Computed values

We ran PBEsol on HSE06 geometries on the (Al_Ga + V_Zn) complex in IGZO (space group P2/m, no. 10) (row-ordered Ga/Zn, q = -1, S = 1/2, approximately C1 symmetry) (remark: this charge is never the stable one) and found that its N↑ − N↓ summed over all Al atoms is 0.00 electrons, its N↑ − N↓ summed over all Ga atoms is -0.01 electrons, its N↑ − N↓ summed over all In atoms is 0.00 electrons, its N↑ − N↓ summed over all O atoms is 0.97 electrons and its N↑ − N↓ summed over all Zn atoms is 0.04 electrons.

We ran r²SCAN+rVV10 on Ti_2 cluster on low-cristobalite SiO₂(101) with 4.9 single silanol groups per square nanometre (before reaction with the surface) (remark: this method missed its lab check; may include a change of the surface itself; an atom lies within the surface; rests on an intact structure that is metastable against reacting with the surface; the flat form isn't level) and found that its energy of the heaped or upright form less the flat-lying form is 1.43 eV.

When the reaction WCl5 → WCl3* + Cl* + Cl* (in which further bonds part too) on Ru (0001), bare (1.01 nm² supercell) is calculated with r²SCAN+rVV10 (remark: this method missed its lab check on barriers), the activation barrier relative to the adsorbed state is 0.18 eV and the ETS relative to the separated reactants is -5.16 eV.

When an O atom (in O2; bonded to O) of reacted O3 (split into O2 (on Si) and H2NO (with NH2 from the slab, with no bond to the surface)) on (0001) surface of β-Si₃N₄ with NH₂ and NH coverages of 6.0 and 6.0 nm⁻² (surface coverage 0.67 nm⁻²) is calculated with HSE06 ΔSCF on r²SCAN+rVV10 geometries (remark: its lab check passed, but had no case like this; other products may be lower; less sure, as electrons probably drifted into a level that the hole pulls down), the O 1s core-level binding energy (CLBE, from the surface's pre-adsorption vacuum level, aligned to one measured peak) is 535.79 eV.